Computed values

According to PBE+D3(BJ), BiSbSe₂Te (R3m, #160) (+2% uniaxial strain along [1-100]) has an average volume per atom of 29 Å³ per atom.
At the SCAN level, TiV₂NbO₈ (C2/m, #12) shows a D(E) averaged from about 0.4 eV below to about 0.4 eV above EF of 0.286 states/eV per atom, a spin polarization P close to the Fermi level of 98.81 % and a largest local spin magnetic moment μ_spin of 1.419 Bohr magnetons.
According to PBE, L12 Fe3Pt (Pm-3m) (at 9 GPa) has a lowest optical phonon frequency at Γ (imaginary shown as negative) of 143.3 1/cm.
According to Stillinger-Weber (force field), ordered CdS₀.₅Se₀.₂₅Te₀.₂₅ (P3m1, #156) (P3m1 order with 10% unlike pairs) has an energy measured from that of the P3m1 ordering with an unlike-pair fraction of 40% of -0.272 meV atom⁻¹.